According to HISS, Mo3Ru4V (P-6m2) (remark: doubtful) has a volume per atom of 14.0 A^3/atom. At the LDA level, 4H-S2Sn (6 GPa) shows a volume per atom of 19.4 A^3/atom. At the r²SCAN-L level, CaO2Sr (P4/mmm) (6 GPa) shows a volume per atom of 14.8 A^3/atom. According to LDA, AuIr2Mg6 (P-3m1) has a volume per atom of 16.3 A^3/atom.